Calculations on thermal ALD of TiSi2 on Si-terminated C54-TiSi2(111) from Ti(CH3)2Cp2, then SiH2I2 (doses: 10 Pa for 2 s then 100 Pa for 10 s, with 5 s purges) with a mean-field microkinetic model on RPBE//rev-vdW-DF2 (worse than guessing on published processes) (remark: this model missed its lab check; the model has no sink for the precursor's carbon, so any that stays limits growth; saturation is unsure, as dense layers rebuild the surface; no growth of TiSi2; that may be false, as this functional puts deposition too far uphill; not yet steady) yield a net per-cycle Si growth at 300 °C of 0.0058 atoms/nm², a net per-cycle Ti growth at 300 °C of 0.00 atoms/nm², a net per-cycle Si growth at 400 °C of 0.011 atoms/nm² and a net per-cycle Ti growth at 400 °C of 0.00 atoms/nm².